{"formula": "amorphous SiO2 after drying, with exposed, strained Si and a free OH coverage of 1.4 per nm²", "case": "reaction O-H* + GeCl4 → O-GeCl3* + HCl, 1.45 nm² cell, gas at 10 Pa", "xc": "transition-state theory on rev-vdW-DF2//r2SCAN+rVV10", "remark": "this method missed its lab check on sticking probabilities; one patch of a glass that a learned potential made; the slab has a lower form", "Arrhenius activation energy of the reaction from the adsorbed state at 250 °C [eV]": 0.96, "log10 of the first-order rate constant for reaction of the adsorbed species, in s⁻¹, at 250 °C": 2.3, "log10 of the backward rate constant (s⁻¹) at 250 °C": 3.4, "log10 γ (γ = reaction probability per collision) at 250 °C": -10.1}
{"formula": "bare (110) face of tungsten", "case": "reaction [C5H7O2]* + MoOCl4 → Cl* + [C5H7O2]MoOCl3* at a full inhibitor layer of acetylacetone (enol) (bound by Hacac → C5H7O2* + ½ H2; 2.7 per nm²), 1.48 nm² cell, gas at 10 Pa", "xc": "transition-state theory on rev-vdW-DF2//r2SCAN+rVV10", "remark": "not checked against measurements; each molecule is taken to wait as the bound ion; from a constrained structure, not a true saddle; other bonds change too; the adsorbed precursor is ionized, so this holds only at about one per cell; the top may be a constrained point on the way into the layer; with estimated vibrations", "Arrhenius activation energy of the reaction from the adsorbed state at 400 °C [eV]": 0.74, "log10 of the first-order rate constant for reaction of the adsorbed species, in s⁻¹, at 400 °C": 6.3, "log₁₀ of the forward reaction rate per surface site (s⁻¹) at 400 °C, back reaction ignored": 3.3}
{"formula": "amorphous Si3N4 with surface densities of 4.3 NH2 and 4.3 NH per nm²", "case": "reaction N-H* + Ru(tmm)(CO)3 → N-Ru(CO)3(tmm·H)* (Ru(tmm)(CO)3 = tricarbonyl(trimethylenemethane)ruthenium) at a full inhibitor layer of dichlorodimethylsilane (bound by SiMe2Cl2 + H* → SiC2H6Cl* + HCl; 2.6 per nm²), 1.16 nm² cell, gas at 10 Pa", "xc": "transition-state theory on r2SCAN+rVV10", "remark": "not checked against measurements; from a constrained structure, not a true saddle; its edge-sharing tetrahedra may be unusually reactive; one patch of a glass that a learned potential made; the slab has a lower form; with estimated vibrations", "Arrhenius activation energy of the reaction from the adsorbed state at 250 °C [eV]": 2.60, "log10 of the first-order pre-exponential factor for reaction of the adsorbed species in s⁻¹ at 250 °C": 13.2, "log10 of the first-order rate constant for reaction of the adsorbed species, in s⁻¹, at 250 °C": -11.9, "log10 of the backward rate constant (s⁻¹) at 250 °C": 12.4, "log₁₀ of the forward reaction rate per surface site (s⁻¹) at 250 °C, back reaction ignored": -21.1}